Computed values

At the DFT-HSE06 level, the S_O defect in monoclinic zirconia (on the O site with 3 Zr neighbours at a mean 2.09 Å, net spin 1 μB at charge +1 and 0 μB at charge 0) (remark: it has rearranged away from the named sites; one charge is never the lowest (negative U); the host also self-traps holes; such barriers missed their lab check, and real ones can be far lower) shows a classical barrier to hole trapping by the defect in charge state 0, from configuration-coordinate curves of 0.15 eV and a Marcus hole-capture barrier, q = 0 of 0.03 eV.
At the RPBE//rev-vdW-DF2 level, the reaction CH3C(CH2)C(CH2)CH2* + O* → CH3C(CH)C(CH2)CH2* + OH* on Ru(10-15) (remark: not checked against measurements) shows a reaction energy relative to isolated adsorbed species, without coadsorbate interactions of 0.27 eV.
According to RPBE//rev-vdW-DF2, the surface step CH3C(O)NCH2* + O* → CH3C(O)NCH* + OH* on the (111) face of rhodium has a ΔE‡ from the separately adsorbed reactants of 1.49 eV.
At the r2SCAN+rVV10 level, a C atom (bonded to H, 2 C and Co; one of 5 alike) of intact adsorbed CoCp(CO)2 on uncovered (111) face of iridium (coverage 0.98 per nm²) (remark: partly dissociated, with a bond stretched by over 18%; at best metastable, as a reacted form is lower) shows a length of the C–H bond of 1.08 Å, a bond distance R(C–C) of 1.42 Å, a length of the C–Co bond of 2.05 Å and a height above the topmost non-hydrogen atom of the adsorbate-free surface of 3.9 Å.